Simulation summary

| formula | case | theory | remark | result |
|---|---|---|---|---|
| an isolated pair of neutral Mg and Re atoms | lowest electronic state found, relative to the separate atoms | scalar-relativistic MP2 | not checked against measurements; lacks spin-orbit coupling, which matters here | interaction energy at a separation of 1 Å 109.4 eV; interaction energy at a separation of 1.1 Å 71.44 eV; interaction energy at a separation of 1.2 Å 46.76 eV; interaction energy at a separation of 1.3 Å 31.32 eV; interaction energy at a separation of 1.4 Å 21.61 eV; interaction energy at a separation of 1.5 Å 14.83 eV |
| neutral V atom interacting with a neutral Ru atom in vacuum | lowest state found, E(AB) − E(A) − E(B) | scalar-relativistic ωB97M-V | not checked against measurements | interaction energy at a separation of 1.2 Å 30.58 eV; interaction energy at a separation of 1.3 Å 15.53 eV; interaction energy at a separation of 1.4 Å 6.508 eV; interaction energy at a separation of 1.5 Å 1.470 eV; interaction energy at a separation of 1.6 Å -1.132 eV; interaction energy at a separation of 1.8 Å -2.572 eV |
| Co + Co system (two neutral atoms in free space) | lowest state found, E(AB) − E(A) − E(B) | scalar-relativistic ωB97M-V | not checked against measurements | interaction energy at a separation of 0.25 Å 7821.8 eV; interaction energy at a separation of 0.3 Å 5050.7 eV; interaction energy at a separation of 0.35 Å 3441.0 eV; interaction energy at a separation of 0.4 Å 2422.4 eV; interaction energy at a separation of 0.45 Å 1659.1 eV; interaction energy at a separation of 0.5 Å 1153.8 eV |
| an isolated pair of neutral Na and Sc atoms | lowest electronic state found, relative to the separate atoms | scalar-relativistic MP2 | not checked against measurements | interaction energy at a separation of 1.5 Å 9.698 eV; interaction energy at a separation of 1.6 Å 6.961 eV; interaction energy at a separation of 1.8 Å 3.918 eV; interaction energy at a separation of 2 Å 2.425 eV; interaction energy at a separation of 2.2 Å 1.606 eV; interaction energy at a separation of 2.4 Å 1.139 eV |
| neutral Ne atom interacting with a neutral Bi atom in vacuum | lowest state found, E(AB) − E(A) − E(B) | scalar-relativistic MP2 | not checked against measurements; lacks spin-orbit coupling, which matters here | interaction energy at a separation of 1.5 Å 13.58 eV; interaction energy at a separation of 1.6 Å 9.432 eV; interaction energy at a separation of 1.8 Å 4.999 eV; interaction energy at a separation of 2 Å 2.902 eV; interaction energy at a separation of 2.2 Å 1.587 eV; interaction energy at a separation of 2.4 Å 0.868 eV |
| neutral Kr atom interacting with a neutral Sr atom in vacuum | lowest state found, E(AB) − E(A) − E(B) | scalar-relativistic Hartree-Fock | not checked against measurements | interaction energy at a separation of 1.3 Å 73.46 eV; interaction energy at a separation of 1.4 Å 53.65 eV; interaction energy at a separation of 1.5 Å 39.05 eV; interaction energy at a separation of 1.6 Å 28.60 eV; interaction energy at a separation of 1.8 Å 15.44 eV; interaction energy at a separation of 2 Å 8.350 eV |
| neutral P atom interacting with a neutral Lu atom in vacuum | lowest state found, E(AB) − E(A) − E(B) | scalar-relativistic ωB97M-V | not checked against measurements | interaction energy at a separation of 2 Å -1.657 eV; interaction energy at a separation of 2.2 Å -2.611 eV |
| neutral Ni atom interacting with a neutral Te atom in vacuum | lowest state found, E(AB) − E(A) − E(B) | scalar-relativistic PBE0 | not checked against measurements | interaction energy at a separation of 0.7 Å 670.5 eV; interaction energy at a separation of 0.8 Å 410.8 eV; interaction energy at a separation of 0.9 Å 255.8 eV; interaction energy at a separation of 1 Å 156.7 eV; interaction energy at a separation of 1.1 Å 96.29 eV; interaction energy at a separation of 1.2 Å 60.34 eV |
| neutral K atom interacting with a neutral Ta atom in vacuum | lowest state found, E(AB) − E(A) − E(B) | scalar-relativistic MP2 | not checked against measurements; lacks spin-orbit coupling, which matters here | interaction energy at a separation of 1.6 Å 12.70 eV; interaction energy at a separation of 1.8 Å 5.956 eV; interaction energy at a separation of 2.4 Å 0.652 eV; interaction energy at a separation of 2.6 Å -0.011 eV; interaction energy at a separation of 2.8 Å -0.223 eV |
| neutral Y atom interacting with a neutral Nb atom in vacuum | lowest state found, E(AB) − E(A) − E(B) | scalar-relativistic LDA | not checked against measurements | interaction energy at a separation of 0.3 Å 9796.0 eV; interaction energy at a separation of 0.4 Å 4649.9 eV; interaction energy at a separation of 0.45 Å 3329.6 eV; interaction energy at a separation of 0.5 Å 2374.2 eV; interaction energy at a separation of 0.6 Å 1304.3 eV; interaction energy at a separation of 0.7 Å 780.8 eV |
| neutral H atom interacting with a neutral Cu atom in vacuum | lowest state found, E(AB) − E(A) − E(B) | scalar-relativistic LDA | not checked against measurements | interaction energy at a separation of 0.25 Å 398.2 eV; interaction energy at a separation of 0.3 Å 255.1 eV; interaction energy at a separation of 0.35 Å 168.5 eV; interaction energy at a separation of 0.4 Å 114.5 eV; interaction energy at a separation of 0.45 Å 79.74 eV; interaction energy at a separation of 0.5 Å 56.64 eV |
| neutral N atom interacting with a neutral Al atom in vacuum | lowest state found, E(AB) − E(A) − E(B) | scalar-relativistic PBE0 | not checked against measurements | interaction energy at a separation of 1.3 Å 2.458 eV; interaction energy at a separation of 1.4 Å 0.116 eV; interaction energy at a separation of 1.5 Å -1.258 eV |